| Compound | Symmetry | Functional | Result |
|---|---|---|---|
| Cu2CaGe | #194 | r2SCAN meta-GGA | mean Bader charge (Ca) 1.41 e; mean Bader charge (Cu) -0.39 e; mean Bader charge (Ge) -0.62 e |
| C9H9N3O6RbS2V | #2 | r2SCAN+rVV10 | mean Bader charge (Rb) 0.89 e; mean Bader charge (V) 2.13 e; mean Bader charge (C) 0.21 e; mean Bader charge (O) -0.89 e; mean Bader charge (N) -0.46 e; mean Bader charge (H) 0.21 e |
| In8Rh4Ca | #139 | r2SCAN meta-GGA | mean Bader charge (Ca) 1.39 e; mean Bader charge (Rh) -0.82 e; mean Bader charge (In) 0.24 e |
| Ag4AsSe5 | I4 | r2SCAN meta-GGA | mean Bader charge (Ag) 0.42 e; mean Bader charge (As) 0.58 e; mean Bader charge (Se) -0.45 e |
| RuIBr2 | Amm2 | r2SCAN+rVV10 | mean Bader charge (Ru) 0.70 e; mean Bader charge (I) -0.04 e; mean Bader charge (Br) -0.33 e |
| Ta2GaAu2Se4 | #156 | r2SCAN+rVV10 | mean Bader charge (Au) -0.34 e; mean Bader charge (Ga) 0.83 e; mean Bader charge (Ta) 1.57 e; mean Bader charge (Se) -0.82 e |
| PtNb6Ta5 | #71 | r2SCAN meta-GGA | mean Bader charge (Ta) -0.03 e; mean Bader charge (Nb) 0.33 e; mean Bader charge (Pt) -1.81 e |
| Al2Au2Pd | #36 | r2SCAN meta-GGA | mean Bader charge (Pd) -0.97 e; mean Bader charge (Au) -1.38 e; mean Bader charge (Al) 1.87 e |
| NiFe3Si | #198 | r2SCAN meta-GGA | mean Bader charge (Fe) 0.27 e; mean Bader charge (Ni) -0.70 e; mean Bader charge (Si) -0.10 e |
| W2Rb2O7 | #14 | r2SCAN meta-GGA | mean Bader charge (Rb) 0.89 e; mean Bader charge (W) 3.10 e; mean Bader charge (O) -1.14 e |
| Rh2CrTi3 | #123 | r2SCAN meta-GGA | mean Bader charge (Ti) 1.28 e; mean Bader charge (Cr) -0.86 e; mean Bader charge (Rh) -1.49 e |
| LuLiK2Cl6 | #225 | r2SCAN+rVV10 | mean Bader charge (K) 0.90 e; mean Bader charge (Li) 0.91 e; mean Bader charge (Lu) 2.12 e; mean Bader charge (Cl) -0.80 e |
| WGe2 | #139 | r2SCAN meta-GGA | mean Bader charge (W) 0.36 e; mean Bader charge (Ge) -0.18 e |
| RbZnSnCl5 | C2/c | r2SCAN+rVV10 | mean Bader charge (Rb) 0.88 e; mean Bader charge (Zn) 1.18 e; mean Bader charge (Sn) 1.36 e; mean Bader charge (Cl) -0.69 e |
| CsKB2H8 | #166 | r2SCAN meta-GGA | mean Bader charge (Cs) 0.86 e; mean Bader charge (K) 0.87 e; mean Bader charge (B) 1.80 e; mean Bader charge (H) -0.67 e |
| NaBa4Ga2B8O18Br3 | P42nm | r2SCAN meta-GGA | mean Bader charge (Na) 0.90 e; mean Bader charge (Ba) 1.65 e; mean Bader charge (Ga) 1.98 e; mean Bader charge (B) 2.42 e; mean Bader charge (O) -1.58 e; mean Bader charge (Br) -0.77 e |
| Nb2V5W4 | P-1 | r2SCAN meta-GGA | mean Bader charge (Nb) 0.14 e; mean Bader charge (V) 0.42 e; mean Bader charge (W) -0.59 e |
| C6H2BrF3 | #7 | r2SCAN+rVV10 | mean Bader charge (C) 0.29 e; mean Bader charge (H) 0.13 e; mean Bader charge (Br) 0.02 e; mean Bader charge (F) -0.69 e |
| CsLaGe2O6 | C2/c | r2SCAN meta-GGA | mean Bader charge (Cs) 0.87 e; mean Bader charge (La) 2.22 e; mean Bader charge (Ge) 2.46 e; mean Bader charge (O) -1.34 e |
| InZnCaBa | #216 | r2SCAN meta-GGA | mean Bader charge (Ba) 1.04 e; mean Bader charge (Ca) 1.33 e; mean Bader charge (Zn) -0.92 e; mean Bader charge (In) -1.45 e |
| TcBr2 | #12 | r2SCAN+rVV10 | mean Bader charge (Tc) 0.83 e; mean Bader charge (Br) -0.41 e |
| Sr4SbBr5 | Immm | r2SCAN+rVV10 | mean Bader charge (Sr) 1.53 e; mean Bader charge (Sb) -1.95 e; mean Bader charge (Br) -0.83 e |
| Fr2PoBr6 | Fm-3m | r2SCAN+rVV10 | mean Bader charge (Fr) 0.87 e; mean Bader charge (Po) 1.64 e; mean Bader charge (Br) -0.56 e |
| YTlK2O4 | #10 | r2SCAN meta-GGA | mean Bader charge (K) 0.82 e; mean Bader charge (Tl) 1.47 e; mean Bader charge (Y) 2.20 e; mean Bader charge (O) -1.32 e |